DFT results

Calculations on tetragonal intermetallic Ta$_{2}$Mn [I4/mmm] with DFT-PBEsol yield a bulk modulus B of 241 GPa. With DFT-r2SCAN, we obtain for Ti$_{\mathrm{V}}$ (13-fold site) in a sheet of vanadium sulfide (V$_{3}$S$_{2}$) (16.7% Ti) a vertical height h between the lowest and highest atoms of 4.918 Å, an average of the 13 shortest interatomic distances from the doping site of 2.756 Å and a ΔA$_{atom}$/A$_{atom}$ of 2.045 %. With DFT-PBEsol, we obtain for orthorhombic AsIrTe(010) surface [Pca2$_{1}$] (18.5 Å film) an EA of 4.48 eV. Calculations on monoclinic ruthenium oxide (RuO$_{2}$) [C2/m] with DFT-r2SCAN yield a unit cell dimension a of 13.93 Å, a unit cell dimension b of 3.094 Å, a lattice parameter c of 4.647 Å, a crystallographic density D$_{x}$ of 6.633 g cm⁻³, a mean nearest-neighbour distance of 1.935 Å and a ∠(a, c) of the conventional cell of 93.73 °. In experiments on RuO2 (tetragonal, P42/mnm), the density is 6970 kg/m³, or 6.97 g/cm³ (298 K). Calculations on a (100)-cut slab of scandium nickel carbide (ScNiC$_{2}$) (about 8 Å thick, with Fe for the outermost Ni) with DFT-HSE06 yield a mean density of states in a window of roughly ±0.2 eV centred on E$_{F}$ of 0.280 states/eV per atom, a DOS spin polarization near E$_{F}$ of -39.41 % and a maximum spin magnetic moment on a single atom of 2.891 μB. Calculations on Ag$_{\mathrm{Zn}}$ (site 5 of 7) in triclinic intermetallic MgHfZn$_{11}$ [P-1] (1 in 22) with DFT-PBEsol yield a mean density of states in a window of roughly ±0.4 eV centred on E$_{F}$ of 0.243 states/eV per atom. Calculations on Ge$_{\mathrm{As}}$ in hexagonal lanthanum platinum arsenide (LaPtAs) [P6$_{3}$/mmc] (1 in 12) with DFT-HSE06 yield a mean density of states in a window of roughly ±0.4 eV centred on E$_{F}$ of 0.164 states/eV per atom. With DFT-HSE06, we obtain for Bi$_{\mathrm{Sn}}$ in tetragonal strontium nickel tin arsenide (Sr$_{2}$Ni$_{4}$SnAs$_{3}$) [P-4m2] (1 in 4) a mean density of states in a window of roughly ±0.4 eV centred on E$_{F}$ of 0.428 states/eV per atom.